Simulation summary

* CuAu2F8 [P-1]: r²SCAN+rVV10 pressure coefficient of the band gap dE_g/dP -49.2 meV/GPa, calculated bandgap volume deformation potential αV 1.81 eV, calculated hydrostatic deformation potential of the lowest direct gap (dE/d ln V) 1.91 eV, logarithmic volume derivative of the magnetic moment 0.11, bulk modulus −V(∂P/∂V) 36.9 GPa
* AlAs [P42/mnm]: r²SCAN pressure coefficient of the band gap dE_g/dP 18.1 meV/GPa, calculated bandgap volume deformation potential αV -1.24 eV, calculated hydrostatic deformation potential of the lowest direct gap (dE/d ln V) 1.55 eV, bulk modulus −V(∂P/∂V) 68.6 GPa [expt.: AlAs (zincblende, F-43m): bulk modulus = 74 GPa]
* Ca3Ce2ThN6 [C2/m]: r²SCAN pressure coefficient of the band gap dE_g/dP 1.4 meV/GPa, calculated bandgap volume deformation potential αV -0.18 eV, calculated hydrostatic deformation potential of the lowest direct gap (dE/d ln V) -1.02 eV, bulk modulus −V(∂P/∂V) 129 GPa
* Zn3Ni2Mn4O12 [C2/c]: r²SCAN+U pressure coefficient of the band gap dE_g/dP 2.3 meV/GPa, calculated bandgap volume deformation potential αV -0.42 eV, calculated hydrostatic deformation potential of the lowest direct gap (dE/d ln V) -0.87 eV, logarithmic volume derivative of the magnetic moment 0.35, bulk modulus −V(∂P/∂V) 183 GPa
* KBPO4F [Cc]: r²SCAN pressure coefficient of the band gap dE_g/dP 139 meV/GPa, calculated bandgap volume deformation potential αV -5.21 eV, calculated hydrostatic deformation potential of the lowest direct gap (dE/d ln V) -5.65 eV, bulk modulus −V(∂P/∂V) 37.6 GPa
* spinel Lu2MgSe4: r²SCAN+rVV10 pressure coefficient of the band gap dE_g/dP -30.7 meV/GPa, calculated bandgap volume deformation potential αV 1.88 eV, calculated hydrostatic deformation potential of the lowest direct gap (dE/d ln V) 1.88 eV, bulk modulus −V(∂P/∂V) 61.3 GPa
* Ca3ZnAl4O10 [Pca2_1]: r²SCAN pressure coefficient of the band gap dE_g/dP 21.3 meV/GPa, calculated bandgap volume deformation potential αV -2.23 eV, calculated hydrostatic deformation potential of the lowest direct gap (dE/d ln V) -2.23 eV, bulk modulus −V(∂P/∂V) 104 GPa
* Bi14O20(SeO4) [P1]: r²SCAN pressure coefficient of the band gap dE_g/dP -54.8 meV/GPa, calculated bandgap volume deformation potential αV 2.72 eV, calculated hydrostatic deformation potential of the lowest direct gap (dE/d ln V) 2.72 eV, bulk modulus −V(∂P/∂V) 49.6 GPa
* Sr5P4 [Cmce]: r²SCAN+rVV10 pressure coefficient of the band gap dE_g/dP -43.7 meV/GPa, calculated bandgap volume deformation potential αV 2.07 eV, calculated hydrostatic deformation potential of the lowest direct gap (dE/d ln V) 1.19 eV, bulk modulus −V(∂P/∂V) 47.4 GPa
* MgMnCl6 [C2]: r²SCAN+U+rVV10 pressure coefficient of the band gap dE_g/dP -95.5 meV/GPa, calculated bandgap volume deformation potential αV 1.68 eV, calculated hydrostatic deformation potential of the lowest direct gap (dE/d ln V) 0.75 eV, logarithmic volume derivative of the magnetic moment 0.16, bulk modulus −V(∂P/∂V) 17.6 GPa
* BeP2 [P2_1/c]: r²SCAN pressure coefficient of the band gap dE_g/dP -17.0 meV/GPa, calculated bandgap volume deformation potential αV 1.48 eV, calculated hydrostatic deformation potential of the lowest direct gap (dE/d ln V) 1.12 eV, bulk modulus −V(∂P/∂V) 86.8 GPa
* AgMg2F5 [Cmcm]: r²SCAN pressure coefficient of the band gap dE_g/dP -1.1 meV/GPa, calculated bandgap volume deformation potential αV 0.08 eV, calculated hydrostatic deformation potential of the lowest direct gap (dE/d ln V) 0.09 eV, bulk modulus −V(∂P/∂V) 70.7 GPa